{"compound": "CoAg", "space_group": "P-6m2", "method": "PET-OMat-S (machine-learned potential)", "formation energy per atom [eV/atom]": 0.44}
{"compound": "Pb4Te3S", "space_group": "Cmmm", "method": "PET-MAD-S 1.6 (machine-learned potential)", "formation energy per atom [eV/atom]": -0.32}
{"compound": "NiPdSi2", "space_group": "P21", "method": "PBEsol", "formation energy per atom [eV/atom]": -0.43}
{"compound": "ScTaO4", "space_group": "P-4m2", "method": "r2SCAN", "remark": "doubtful: it includes the strain energy of another functional's geometry", "formation energy per atom [eV/atom]": -3.36}
{"compound": "In2GaP3", "space_group": "P3m1", "method": "PBEsol+D3(BJ)", "remark": "doubtful: it includes the strain energy of another functional's geometry", "formation energy per atom [eV/atom]": -0.18}
{"compound": "GeSi3C3Sn", "space_group": "Cm", "method": "PET-OMAD-S (machine-learned potential)", "formation energy per atom [eV/atom]": 0.23}
{"compound": "4H-SiC", "system": "relaxed from P63mc", "method": "PBEsol", "formation energy per atom [eV/atom]": -0.27, "experimental value": "formation enthalpy = -66.6 kJ/mol, or -0.345 eV/atom (4H)"}
{"compound": "CeOSe", "space_group": "F-43m", "method": "r²SCAN+D3(BJ)", "formation energy per atom [eV/atom]": -2.05}